{"formula": "Mg3WO6", "sg": "R-3", "case": "interstitial W", "xc": "HSE", "remark": "further charges may be stable", "transition level above valence band (+1/0) [eV]": 4.78, "transition level below conduction band (+1/0) [eV]": 0.02}
{"formula": "ZnSnAsP", "sg": "I2_12_12_1", "case": "vacancy on the Zn sublattice", "xc": "r2SCAN with HSE06 band edges", "remark": "further charges may be stable", "transition level above valence band (+1/0) [eV]": 0.24, "transition level below conduction band (+1/0) [eV]": 0.90, "transition level above valence band (0/-2) [eV]": 0.38, "transition level below conduction band (0/-2) [eV]": 0.76}
{"formula": "antiferroelectric PbZrO3", "case": "Tl substitutional on Pb, Wyckoff site 4h, x = 0.19, y = 0.12, z = 0.5", "xc": "HSE", "transition level above valence band (+1/-1) [eV]": 1.04, "transition level below conduction band (+1/-1) [eV]": 2.85}
{"formula": "Ca2AtBr3", "sg": "R-3m", "xc": "HSE", "theoretical layer band gap [eV]": 5.21}
{"formula": "Zr2ON2", "sg": "P1", "case": "vacancy on the O sublattice, Wyckoff position 1a at (0.52, 0.06, 0.84), chemical potentials most favourable to the defect", "xc": "r2SCAN with HSE06 band edges", "remark": "further charges may be stable", "formation energy with Fermi level at valence band top (charge +2) [eV]": -1.25, "formation energy with Fermi level at valence band top (charge +1) [eV]": 0.29, "formation energy with Fermi level at valence band top (charge 0) [eV]": 2.37}
{"formula": "rock-salt ZrN", "case": "dilute O substitutional on N", "xc": "r²SCAN", "heat of solution at saturation [eV]": 0.49, "change of volume [Å³ per solute atom]": 0.4}
{"formula": "Al(OH)2I·2H2O (100) surface", "sg": "C2/c", "case": "terminated by half a layer of H over H, from the bulk band edges", "xc": "r2SCAN+rVV10", "ionization potential [eV]": 5.89}
{"formula": "CsTmS2", "sg": "R-3m", "case": "Tm self-interstitial", "xc": "r2SCAN+rVV10 with HSE06 band edges", "unpaired electrons outside 4f shells (charge +3)": 0.00, "unpaired electrons outside 4f shells (charge +2)": 1, "unpaired electrons outside 4f shells (charge 0)": 1}
{"formula": "α-BiTaO4", "case": "Bi-on-Ta antisite, growth conditions most conducive to defect formation", "xc": "r2SCAN with HSE06 band edges", "remark": "further charges may be stable", "formation energy with Fermi level at valence band top (charge +2) [eV]": 0.62, "formation energy with Fermi level at valence band top (charge 0) [eV]": 1.20, "formation energy with Fermi level at valence band top (charge -1) [eV]": 3.65, "formation energy with Fermi level at valence band top (charge -2) [eV]": 5.79}
{"formula": "PrV2Al20", "sg": "Fd-3m", "case": "(100) surface, ending in 4 Al over Al", "xc": "r²SCAN", "work function [eV]": 4.34}
{"formula": "Ga3O3(PO4)", "sg": "R3m", "case": "S substitutional on O, site 9b, x/a = 0.21, y/b = 0.79, z/c = 0.77", "xc": "r2SCAN with HSE06 band edges", "remark": "further charges may be stable", "transition level above valence band (+4/+2) [eV]": 1.13, "transition level below conduction band (+4/+2) [eV]": 4.30, "transition level above valence band (+2/0) [eV]": 1.74, "transition level below conduction band (+2/0) [eV]": 3.69}
{"formula": "Mg2CdZn2Te5", "sg": "I-4m2", "case": "Li substitutional on Cd, growth conditions most conducive to defect formation", "xc": "r2SCAN+rVV10 with HSE06 band edges", "remark": "further charges may be stable", "formation energy with Fermi level at valence band top (charge +1) [eV]": 1.38, "formation energy with Fermi level at valence band top (charge 0) [eV]": 0.99, "formation energy with Fermi level at valence band top (charge -1) [eV]": 1.21}
{"formula": "Sc3SeS2 (011) surface", "sg": "Immm", "case": "terminated by half a layer of Se over Sc", "xc": "r²SCAN", "tensile surface stress averaged over directions [N/m]": 1.5}
{"formula": "Rb6InP3S14", "sg": "C2/c", "case": "Br substitutional on S, Wyckoff site 8f, x = 0.07, y = 0.05, z = 0.35", "xc": "HSE", "transition level above valence band (+1/0) [eV]": 1.66, "transition level below conduction band (+1/0) [eV]": 1.40, "transition level above valence band (0/-1) [eV]": 1.72, "transition level below conduction band (0/-1) [eV]": 1.34}
{"formula": "Ta0.222Nb0.778Si2", "sg": "P6_222", "case": "random alloy", "xc": "r²SCAN", "volume [Å³/atom]": 14.5}
{"formula": "MgS", "sg": "R3m", "case": "interstitial S", "xc": "HSE", "transition level above valence band (+2/+1) [eV]": 0.70, "transition level below conduction band (+2/+1) [eV]": 3.83, "transition level above valence band (+1/0) [eV]": 0.79, "transition level below conduction band (+1/0) [eV]": 3.74, "transition level above valence band (0/-2) [eV]": 3.26, "transition level below conduction band (0/-2) [eV]": 1.27}